Computed values

[r2SCAN] Tl2ThTeO6 (space group Fm-3m): mean Bader charge (Tl) = 0.75 e, mean Bader charge (Th) = 2.80 e, mean Bader charge (Te) = 3.44 e, mean Bader charge (O) = -1.29 e
[r2SCAN+rVV10] BeTe (space group R3̄m, rhombohedral): mean Bader charge (Be) = 1.56 e, mean Bader charge (Te) = -1.56 e
[r2SCAN] Ni12ZnIn3 (space group P4/mmm): mean Bader charge (Ni) = -0.16 e, mean Bader charge (Zn) = 0.31 e, mean Bader charge (In) = 0.54 e
[r2SCAN+rVV10] C₁₀H₁₀ClFN₂OS (space group P1̄, triclinic): mean Bader charge (F) = -0.69 e